DFT results

## Ca4Au2Ge (R-3m)
HSE06 results
calculated band gap: 0.00 eV

## SrAgAl₂Si (Imm2)
r²SCAN results
calculated band gap: 0.00 eV

## BaZrWN₄ (P2₁/m), (110) face, 8.0 Å film
HSE12s results
remark: doubtful: the cells may differ in a second way, such as a distortion that only some of them made, so their differences needn't come from the stated change
calculated band gap: 2.80 eV

## HfPd₂In (P4/mmm)
BEEF-vdW results
calculated band gap: 0.00 eV
experimental value: HfPd2In (Heusler, Fm-3m): band gap 0 eV (a metal, no gap)

## ZrTiCo₂Ge₂ (Cm)
HSE06 results
calculated band gap: 0.00 eV

## VGaO₃ (Cmcm), (010) face, 12.1 Å film
HSE06 results
remark: not the ground state
calculated band gap: 2.86 eV

## ZrNbO4F (C2/m)
HSE06 results
calculated band gap: 5.52 eV

## Ag₂Cu₄As₂Se₃S₅ (Cm)
LC-ωPBE results
calculated band gap: 5.70 eV

## CuBi₃O₆ (P2/m), (110) face, 12.6 Å film
HSE06 results
calculated band gap: 1.47 eV

## HfZrMo₄O₁₆ (C2)
HSE06 results
calculated band gap: 4.39 eV

## Ti3TaC2N2 (R-3m), (11-20) surface, 6.1 Å film
HSE06 results
calculated band gap: 0.00 eV

## PrZnSbO (P4/nmm), (101) face, 3.7 Å film
PBEsol results
calculated band gap: 0.00 eV